First-principles data

We ran DFT-PBEsol on cubic SiGe7 [No. 215] (ε_biax = -0.8% in the (111) plane) (remark: without LO-TO splitting) and found that its maximum zone-center phonon frequency (no LO-TO splitting) is 388 1/cm.